crystal; space group; system; theory; remark; result; experimental value
TmHO; F-43m; temperature: 300; Boltzmann equation in the hybrid HSE06; -; "average κL at 300 K (HSE06, BTE) 32.94 W m⁻¹ K⁻¹; HSE06 Boltzmann-transport lattice thermal conductivity κl along the poorest-conducting direction at 300 K 32.94 W m⁻¹ K⁻¹; max-to-min anisotropy ratio of the phonon thermal conductivity at 300 K from HSE06 BTE calculations 1.00; average fractional linewidth Γ/ω at T = 300 K from the HSE06 phonon BTE 0.99 %; coherence (tunnelling) conductivity normalised to total κL at 300 K (HSE06 + BTE) 0.27 %"; -
zinc-blende gallium nitride; No. 216; temperature: 300, grain: 20; Boltzmann equation in the hybrid HSE06; -; "average κL at 300 K (HSE06, BTE) 226.45 W m⁻¹ K⁻¹; HSE06 Boltzmann-transport lattice thermal conductivity κl along the poorest-conducting direction at 300 K 226.45 W m⁻¹ K⁻¹; max-to-min anisotropy ratio of the phonon thermal conductivity at 300 K from HSE06 BTE calculations 1.00; average fractional linewidth Γ/ω at T = 300 K from the HSE06 phonon BTE 0.16 %; coherence (tunnelling) conductivity normalised to total κL at 300 K (HSE06 + BTE) 0.59 %; average lattice thermal conductivity at 300 K for a grain size of 20 nm (HSE06) 22.9 W m⁻¹ K⁻¹"; GaN (wurtzite, P63mc): thermal conductivity 2.25 W/(cm K) (300 K)
tetragonal tantalum vanadium oxide TaV2O6; No. 76; temperature: 300; Boltzmann equation in the hybrid HSE06; without scattering by spins; "average κL at 300 K (HSE06, BTE) 4.92 W m⁻¹ K⁻¹; HSE06 Boltzmann-transport lattice thermal conductivity κl along the poorest-conducting direction at 300 K 4.77 W m⁻¹ K⁻¹; max-to-min anisotropy ratio of the phonon thermal conductivity at 300 K from HSE06 BTE calculations 1.09"; -
rhombohedral MgSi2P2Cl2; No. 166; temperature: 300; Boltzmann equation in the hybrid HSE06+D3; -; "average κL at 300 K (HSE06, BTE) 26.54 W m⁻¹ K⁻¹; HSE06 Boltzmann-transport lattice thermal conductivity κl along the poorest-conducting direction at 300 K 1.60 W m⁻¹ K⁻¹; max-to-min anisotropy ratio of the phonon thermal conductivity at 300 K from HSE06 BTE calculations 24.42; average fractional linewidth Γ/ω at T = 300 K from the HSE06 phonon BTE 1.10 %; coherence (tunnelling) conductivity normalised to total κL at 300 K (HSE06 + BTE) 0.00 %"; -
tetragonal cadmium beryllium telluride CdBe4Te5; No. 115; temperature: 300; Boltzmann equation in the hybrid HSE06; -; "average κL at 300 K (HSE06, BTE) 11.88 W m⁻¹ K⁻¹; HSE06 Boltzmann-transport lattice thermal conductivity κl along the poorest-conducting direction at 300 K 4.78 W m⁻¹ K⁻¹; max-to-min anisotropy ratio of the phonon thermal conductivity at 300 K from HSE06 BTE calculations 3.22; average fractional linewidth Γ/ω at T = 300 K from the HSE06 phonon BTE 0.54 %; coherence (tunnelling) conductivity normalised to total κL at 300 K (HSE06 + BTE) 1.18 %"; -
monoclinic LiMgCrP2O8; No. 8; temperature: 300; Boltzmann equation in the hybrid HSE06; without scattering by spins; "average κL at 300 K (HSE06, BTE) 7.81 W m⁻¹ K⁻¹; HSE06 Boltzmann-transport lattice thermal conductivity κl along the poorest-conducting direction at 300 K 5.00 W m⁻¹ K⁻¹; max-to-min anisotropy ratio of the phonon thermal conductivity at 300 K from HSE06 BTE calculations 1.88"; -
Mg2SnGeN4; I-4; temperature: 300; Boltzmann equation in the hybrid HSE06; -; "average κL at 300 K (HSE06, BTE) 48.76 W m⁻¹ K⁻¹; phonon thermal conductivity κph at 300 K in the direction of poorest heat conduction, calculated with HSE06 47.3 W m⁻¹ K⁻¹; max-to-min anisotropy ratio of the phonon thermal conductivity at 300 K from HSE06 BTE calculations 1.09; average fractional linewidth Γ/ω at T = 300 K from the HSE06 phonon BTE 0.39 %; coherence (tunnelling) conductivity normalised to total κL at 300 K (HSE06 + BTE) 0.21 %"; -
tetragonal cesium copper oxide CsCuO; No. 139; temperature: 300; Boltzmann equation in the hybrid HSE06; -; "average κL at 300 K (HSE06, BTE) 0.82 W m⁻¹ K⁻¹; HSE06 Boltzmann-transport lattice thermal conductivity κl along the poorest-conducting direction at 300 K 0.80 W m⁻¹ K⁻¹; max-to-min anisotropy ratio of the phonon thermal conductivity at 300 K from HSE06 BTE calculations 1.08; average fractional linewidth Γ/ω at T = 300 K from the HSE06 phonon BTE 4.57 %; coherence (tunnelling) conductivity normalised to total κL at 300 K (HSE06 + BTE) 17.90 %"; -